[one-shot HSE06 on r2SCAN+rVV10 orbitals and geometries] a free-standing (010) film of 4 cation layers cut from polar orthorhombic (Pca21) ZrO2, polar axis c, with 2 H2O taken up on each face per 27 Å² cell (remark: not checked against measurements; it may have no barrier to the lower form; sensitive to the arrangement of H; only metastable): ΔIP vs. bare film (bulk VBM reference, mean of both surfaces) = -0.43 eV